DFT results

| crystal | symmetry | system | method | remark | result |
|---|---|---|---|---|---|
| W3ZrS8 | P-6m2 | - | LDA | - | DOS within ~0.4 eV of EF 0.143 states/eV per atom; GH 38.35 GPa; E_Hill 96.51 GPa; elastic constant C11 210.3 GPa; elastic constant C12 73.12 GPa; elastic constant C13 14.13 GPa |
| As₂BiPd₂Sb | P2₁, No. 4 | - | WC | - | DOS within ~0.4 eV of EF 0.378 states/eV per atom |
| O₃PbTa | Pm3̄m, No. 221 | - | r²SCAN | - | DOS within ~0.4 eV of EF 0.390 states/eV per atom |
| CuIn4ScO8 | F-43m | on the lattice of CuIn4AlO8 | PBEsol | doubtful: the average over energy may be far from the value at the Fermi level itself, and can even change the other way | DOS within ~0.4 eV of EF 0.467 states/eV per atom |
| RuIrO4 | Pmn21 | +2.4% biaxial strain in the (001) plane, other dimensions held | LDA | - | DOS within ~0.4 eV of EF 0.578 states/eV per atom; E(ε) − E(0) 26.29 meV/atom; average in-plane normal stress (+ tensile, − compressive) 16.26 GPa |
| Mn₂NbW | Pm3̄m, No. 221 | - | r²SCAN | - | DOS within ~0.4 eV of EF 0.769 states/eV per atom; energy relative to the Fm3̄m ordering 4.723 meV/atom |
| W3ZrS7Te | P3m1 | +1.6% biaxial strain in the (0001) plane | LAK | - | DOS within ~0.4 eV of EF 0.177 states/eV per atom |
| NbPt₄S₆Se₄ | P3m1, No. 156 | - | PBEsol | - | DOS within ~0.4 eV of EF 0.230 states/eV per atom |
| HfTe₈Ti₂Zr | P2/m, No. 10 | uniaxial [100] strain of -0.75% | r2SCAN+D3(BJ) | - | DOS within ~0.4 eV of EF 0.378 states/eV per atom; E(ε) − E(0) 0.425 meV/atom; applied uniaxial stress (σ > 0 for tension) -0.619 GPa |
| Al₆PSb₅ | Pmmm, No. 47 | at p = 1.5 GPa | LDA | - | DOS within ~0.4 eV of EF 0.479 states/eV per atom |
| C₂Si₃Sn | P3m1, No. 156 | at p = 12 GPa | rVV10 | - | DOS within ~0.4 eV of EF 0.146 states/eV per atom |
| Zr4In2AlGa | Cmmm | -2% biaxial strain in the (001) plane | PBEsol | doubtful: the average over energy may be far from the value at the Fermi level itself, and can even change the other way | DOS within ~0.4 eV of EF 0.664 states/eV per atom |
| CaMnO₂ | P4/mmm, No. 123 | collinear uudd ordering | WC | - | DOS within ~0.4 eV of EF 0.234 states/eV per atom; largest on-site spin moment 2.692 Bohr magnetons; energy difference ΔE with respect to the FM-initialised solution -32.77 meV per Mn atom |
| Co₂Mn₁₃ | C2/m, No. 12 | - | r²SCAN | doubtful | DOS within ~0.4 eV of EF 0.744 states/eV per atom; spin polarization P close to the Fermi level -14.93 %; largest on-site spin moment 3.886 Bohr magnetons |
| Bi₃Pd₈SbSr₄ | Fmm2, No. 42 | ε_biax = +3% in the (010) plane, all other strains zero | r2SCAN+SOC | - | DOS within ~0.4 eV of EF 0.420 states/eV per atom |
| CuF₆Pb | R3̄, No. 148 | - | r²SCAN | - | DOS within ~0.4 eV of EF 0.265 states/eV per atom; spin polarization P close to the Fermi level -98.17 %; largest on-site spin moment 0.841 Bohr magnetons |